Formula, Space group, Case, Theory, Remark, Result
the gas-phase protolysis GaF3 + PH3 → Ga(PH2)F2 + HF, -, -, ωB97X-D3(BJ), -, "S(TS) − S(separated reactants) at 298 K and 1 bar on the singlet spin surface -143.6 J/(mol K); ΔZPE‡ (singlet, relative to separated reactants) 0.4 kJ mol⁻¹"
non-crystalline In–Ga–Zn oxide with [In]:[Ga]:[Zn] = 1:4:1, -, "O atom (bonded to 1 In and 2 Ga; 3.42 Å from the defect) at interstitial H (charge +1; as a hydroxyl; nearest metals Ga at 2.3 Å, Ga at 2.4 Å, Ga at 2.7 Å, Ga at 3.0 Å and Ga at 3.0 Å)", DFT-r2SCAN, such values missed their lab check; a learned potential made the glass, ¹⁷O quadrupole coupling C_Q (eQV_zz/h) 5.57 MHz; quadrupolar asymmetry 0.58
(V_O + N) near the interface of amorphous SiO2 with overlying orthorhombic HfO2(100), -, "0.7 Å deep in the o-phase HfO2, relative to interface 1", HISS, one site in one model; the defect moves or rebonds away from this site; includes a wider rearrangement of the stack; the same calculation in HSE06 missed its lab check, defect charge transition energy (+3/+2) above the valence band edge of orthorhombic HfO2 2.75 eV
As2Se3 (amorphous), -, "reaction As-Se + NH3 → As-NH2 + H-Se of one molecule with one As-Se bond, 3 typical bonds, averaged", r2SCAN on r2SCAN+rVV10 geometries, the same calculation in r2SCAN+rVV10 missed its lab check on reaction energies; a learned potential made the glass; at some sites the attacked bond doesn't fully break, "reaction energy ΔE referenced to the isolated molecule and the bare glass, negative if favorable 1.42 eV"
tetragonal strontium titanate, -, "substitutional Ir impurity at the Ti site, charge +1, spin 1, about C1 symmetry, nucleus: O with 1 Ir at 1.88 Å, 1 Ti at 2.13 Å and 2 Sr at 2.68 to 2.69 Å, 1.88 Å from the atom with the most spin", DD-PBE0 on HSE06 geometries, some of the distortion may be the host's own, isotropic ¹⁷O HFCC -8.21 MHz; A_dip(¹⁷O) (A∥ = A_iso + 2A_dip) 11.3 MHz; eQV_zz/h at the ¹⁷O nucleus -3.90 MHz; ∫(ρ↑ − ρ↓) dV over the atom's Voronoi cell 0.274 electrons
"clean, distorted cubic TaN(100) surface", -, "Br atom (bonded to Ta of the surface; one of 2 alike) of reacted Br2 (split into 2 × Br (on Ta)), surface concentration Γ = 0.65 nm⁻²", r2SCAN on r2SCAN+rVV10 geometries, "the thin slab distorts; the surface is metastable, as it has a lower form; other products may be lower", "ground-state QTAIM charge of Br -0.61 e; Br Bader charge (core-hole state, incl. hole charge) 0.02 e; change in adsorbate Bader electron population from the ground state to the core-hole state (overestimates electron transfer) 0.41"
SiH2Cl2 adsorbed on β-Si3N4(10-10) with 4.5 NH2 and 4.5 NH per nm², -, "coverage 0.76 per nm², intact", r2SCAN+rVV10, -, Bader net charge on the adsorbed molecule or its fragments -0.08 e; vacuum level shift upon adsorption 0.87 eV
transition state of the gas-phase abstraction Rh(EtCp)(CO)2 + H → Rh(cyclo[C(CHCH3)CHCHCHCH])(CO)2 + H2, -, on the doublet surface, ωB97X-D3(BJ), -, imaginary frequency ν‡ (absolute value) 1370 cm⁻¹; sum of Hirshfeld atomic charges Σq over the fragment from reactant 1 0.02 e; excess of spin-up over spin-down electrons on the first reactant's atoms 0.52
hydroxyl-covered α-Al2O3(0001) surface bearing 15.3 bridging OH groups nm⁻², -, "reaction O-AlMeCl* + O3 → O-AlCl(OOOMe)* (oxidant's insertion; following O-H* + AlMe2Cl → O-AlMeCl* + CH4; the grafted Al is bonded to one O and two OH of the surface), 1.37 nm² surface cell", r2SCAN+rVV10, the saddle covers only a later part of the step, "ZPE correction to the apparent activation barrier, measured from the separated reactants -0.01 eV"
zinc blende GaN co-doped with 8.33% Be and 8.33% Hf on the cation sites, -, "zero stress, one Ga40Be4Hf4N48 special quasirandom structure (SQS)", HSE06 on r2SCAN+rVV10 geometries, not checked against measurements, "valence band offset relative to the wurtzite phase (anion-aligned) -0.13 eV; CBO with respect to the wurtzite phase (anion-aligned, positive if higher than in wurtzite) -0.16 eV"
(100)-oriented silicon with 13.5 × 10¹⁴ fluorine atoms/cm² added to its bare p(2×2) asymmetric-dimer surface, -, "one impact of a neutral 5 eV F atom, normally incident, aim offset 0.1 Å from the highest Si atom, line passing F (0.8 Å above the top) at 1.30 Å and F (0.6 Å above the top) at 1.50 Å, slab 0 K, depth origin at the host's highest atom, increasing downward, negative above", r2SCAN molecular dynamics, "the total energy wasn't well conserved; one trajectory, not a mean", E_kin of the projectile at 58.6 fs 0.86 eV; E_kin of the projectile at 84.7 fs 0.58 eV; E_kin of the projectile at 108.1 fs 1.21 eV; E_kin of the projectile at 142 fs 1.33 eV; E_kin of the projectile at 198.2 fs 0.58 eV; E_kin of the projectile at 223.9 fs 0.34 eV
clean Re(0001), -, "ordered monolayer of the carboxylic acid C9H18O2 (R-COOH → RCOO* + ½ H2, R = octyl), surface density 4.36 molecules per nm², 2 in each cell", r2SCAN+rVV10 on rev-vdW-DF2 geometries, not checked against measurements, "ΔE_rxn per molecule (vs uncoated surface + gas, negative if favourable) -2.21 eV; WF of the uncoated surface 5.17 eV"
cobalt, "P63/mmc, No. 194", cleavage along the (11-20) plane, DFT-PBEsol, this method missed its lab check; leaves out plastic flow and lattice trapping, minimum Griffith mode-I fracture toughness over crack-front directions 1.40 MPa m^0.5; Griffith fracture toughness K_Ic (max. over crack front orientations) 1.44 MPa m^0.5
"H3PO4/H3O⁺-driven Si-O bond-breaking step of Si(OH)2-O within the strained SiO2 model ring Si(OH)2O(SiH2O)2, in water", -, "3 extra explicit H2O, [preassociated etchant] = 1 M, associative mechanism", PBE0-D3(BJ)/SMD//B3LYP-D4, this method missed its lab check; the change with temperature is unreliable, log10 of the per-bond transition state theory rate in s⁻¹ at 80 °C with 1 M preformed etchant complex 1.5; log10 of the per-bond transition state theory rate in s⁻¹ at 160 °C with 1 M preformed etchant complex 1.6
2×1-reconstructed (100) face of germanium with each row consisting of identically oriented SH–Ge–Ge–H dimers, -, "band of the S-H stretch of weakly hydrogen-bonded SH bonded to Ge (mixed with the S-H stretch of SH bonded to Ge; one mode per cell) at the reacting site before the step S-H* + Hf(NMe2)4 → S-Hf(NMe2)3* + HNMe2, cell area 1.3 nm²", r2SCAN+rVV10, rough for a hydrogen-bonded group, Morse-estimated fundamental ν_01 2511 cm⁻¹
shorted capacitor with a tetragonal PbTiO3 (001) ferroelectric layer (P4mm) on SrRuO3(001) with SrO termination and under Pd(001), -, "17 cation planes thick, ending in TiO2, cubic perovskite SrRuO3 and fcc Pd strained to fit the film, abrupt single-domain model, polarized toward the top interface", LDA on r2SCAN+rVV10 geometries, "the same calculation in HSE06 missed its lab check; sensitive to spin; a band edge is near the Fermi level in r2SCAN+rVV10, so carriers may spill into the film", electron Schottky barrier height with polarization pointing away from the interface 1.06 eV; Φ_n (P pointing toward the interface) -0.09 eV; hole Schottky barrier height with polarization pointing away from the interface 0.45 eV; φ_Bp at the interface where P points from the film into the electrode 1.60 eV
amorphous indium-zinc oxide (1:2 In:Zn), -, O atom (of those within 4 Å) whose 1s level changes most at an O vacancy holding one H (charge +1), HSE06 ΔSCF on r2SCAN geometries, not checked against measurements; a learned potential made the glass; some sites include a lasting rearrangement of the glass, O 1s ΔBE spread (1σ over 21 sites) 0.30 eV
clean W(110), -, "ordered monolayer of the thiol C6HF5S (R-SH → RS* + ½ H2, R = pentafluorophenyl), surface density 2.83 molecules per nm², 1 in each cell", r2SCAN+rVV10 on rev-vdW-DF2 geometries, not checked against measurements, WF of the uncoated surface 5.02 eV
amorphous gallium-zinc oxide (1:2 Ga:Zn), -, "O atom (of a hydroxyl; neighbours Ga at 1.91 Å (which has 4 O), Zn at 2.02 Å (4 O); H at 0.984 Å; 0.98 Å from the defect) at interstitial H (charge +1; as a hydroxyl; nearest metals Ga at 2.5 Å, Zn at 2.5 Å, Zn at 2.8 Å, Ga at 3.0 Å and Zn at 3.3 Å), broadening = 1 eV, energy calibrated to expt. ZnO peak", LAK with a full core hole on r2SCAN geometries, not checked against measurements; a learned potential made the glass; includes a lasting rearrangement of the glass, O K-edge σ_abs at peak 1 of 3 1.18 Mb; absolute height of the 2nd of 3 peaks in the oxygen K-edge absorption spectrum 1.56 Mb; peak absorption cross section σ_peak at the oxygen K edge (3rd peak out of 3) 0.40 Mb
Rh(hfac)(CO)2 adsorbed on Rh(211) precovered with 5.6 NH per nm², -, "1.78 nm² cell, hfac: hexafluoroacetylacetonate", rev-vdW-DF2, -, "shortest bond from adsorbate Rh to surface Rh 2.73 Å; shortest interfacial C–Rh bond, adsorbate C to surface Rh 1.93 Å; shortest interfacial O–Rh bond, adsorbate O to surface Rh 2.23 Å; max. Rh-C bond length (adsorbate) 2.05 Å; max. C-O bond length (adsorbate) 1.39 Å; max. Rh-O bond length (adsorbate) 2.18 Å"
Mg3CdTe4, "P-43m, No. 215", "Mo interstitial, alloy with an ordered atomic arrangement", DD-RSH-CAM, the guest may have taken a host atom's site, Mo–Te nearest-neighbour bond length for charge -1 2.86 Å
clean Mo(110), -, "band of the scissor of CH2 bonded to C and two Mo (one mode per cell) at the reacting site after the step Et* → CH2=CH2* + H* (earlier: Et is adsorbed alone), cell area 1.1 nm²", DFT-PBEsol, not checked against measurements; the product may have lower forms, I_IR per cell (E ⊥ surface) 3.0 km/mol
clean Cu(111), -, "Cl atom (bonded to 3 Cu of the surface) of the adsorbed product of the step AlCl3 → AlCl2* + Cl*, surface concentration Γ = 1.14 nm⁻²", PBEsol ΔSCF on r2SCAN+rVV10 geometries, "its lab check passed, but had no case like this; the product may have lower forms", "Cl 2p3/2 binding energy (referenced to the Fermi level, calibrated to one measured line) 198.38 eV"
the reaction CoCp(CO)2* → CoCp(CO)* + CO* on Co/Si-terminated CoSi(100) precovered with 20.5 Co per nm², -, 1.56 nm² cell, optB88-vdW//rev-vdW-DF2, the same calculation in rev-vdW-DF2 missed its lab check on clean surfaces' barriers; no saddle was found on the path; it binds differently on the clean surface, "E_max(covered) − E_max(clean) along the proposed path, each referenced to the gas -1.17 eV"
monoclinic HfO2, P21/c, "Ba on Hf's site next to Sn on Hf's site, in its lowest form at each charge", DFT-HSE06, not checked against measurements, "P_min (q = -2, E_F at VBM), lowest principal value of the elastic dipole tensor P_ij (P > 0 for expansion) 19.2 eV; P_2 (principal elastic dipole components ordered P_1 ≤ P_2 ≤ P_3, positive = expansive), q = -2, E_F = E_VBM 25.1 eV; maximum principal elastic dipole, charge -2, E_F − E_VBM = 0 (positive for expansion) 43.6 eV"
4H-SiC, P63mc, "interstitial C next to interstitial C, net spin 0 μB at charge +2 and 1 μB at charge +1", HISS, such values missed their lab check, "vertical transition energy for radiative electron capture, initial charge state +2 2.44 eV; vertical optical ionization energy, hole to the valence band, initial charge state +2 1.24 eV"
hydroxylated β-Ga2O3(010) with a terminal-OH coverage of 5.8 per nm² and a bridging-OH coverage of 5.8 per nm², -, "reaction O-H* + O-ZnEt* → (O)2Zn* + C2H6 (later ligand exchange; following O-H* + ZnEt2 → O-ZnEt* + C2H6; the grafted Zn is bonded to one O and two OH of the surface), 1.37 nm² surface cell", RPBE//r2SCAN+rVV10, r2SCAN+rVV10 missed its lab check on barriers; a higher saddle may lie on the way, energy barrier 1.51 eV; reverse activation barrier measured from the adsorbed final state 1.76 eV
"initially bare anatase TiO2(001), after adsorbing 5.5 HBr per nm²", -, "removal of one surface atom as H2O(g), 1.28 nm² cell", rev-vdW-DF2//r2SCAN+rVV10, "not checked against measurements; a rebuilt layer, which a real surface needn't reach; an upper bound; the starting surface has a lower form", "energy of removal at the most favourable site found, using surface ligands where any are needed 0.87 eV"
CdTe (F-43m) at a substitutional I doping level of 4.5×10²⁰ cm⁻³ (Te-site dopant fraction x = 3.12%), -, "without spin-orbit coupling, r2SCAN+rVV10 cell size and shape kept as before doping, periodically spaced neutral dopants", TASK on r2SCAN geometries, not checked against measurements, "doped-to-undoped band velocity ratio at the Fermi surface, corrected for supercell band folding 0.99; spectral weight of the unfolded band at the Fermi surface 98 %; I-projected weight of the band at E_F 1.3 %; wavefunction weight of the undoped band on the replaced atom at k_F 1.5 %"
non-crystalline In–Ga–Zn oxide with [In]:[Ga]:[Zn] = 2:3:1, -, "O atom (neighbours Ga at 1.84 Å (which has 4 O), In at 2.10 Å (5 O), In at 2.18 Å (6 O)), no defects, quench #8", HSE06 ΔSCF on r2SCAN geometries, not checked against measurements; a learned potential made the glass, ΔBE(O 1s) relative to the O mean in the defect-free film -0.49 eV
oxygen vacancy near the a-La2O3/a-HfO2 interface, -, "with the Fermi level at the a-La2O3 VBM and O2 molecules as reference state, 1.3 Å into a-HfO2 from interface 1, bonds to 3 hafnium and 1 lanthanum", DFT-r2SCAN, one site in one model; not converged with the cell's size; not checked against measurements, ΔH_f (q = -2) 13.72 eV
amorphous indium-zinc oxide (5:1 In:Zn), -, "O atom (bonded to 1 In and 2 Zn; to 2 In and 2 Zn without the defect; 3.13 Å from the defect) at interstitial H (charge -1; as a hydroxyl; nearest metals Zn at 2.5 Å, In at 2.7 Å, In at 2.9 Å, In at 2.9 Å and In at 3.1 Å)", DFT-r2SCAN, "such values missed their lab check; a learned potential made the glass; it may ionize in a larger cell; metals trap two of the electrons, and in HSE06 such forms are almost never as stable as charge +1; includes a lasting rearrangement of the glass", ¹⁷O quadrupole coupling C_Q (eQV_zz/h) 3.72 MHz; quadrupolar asymmetry 0.24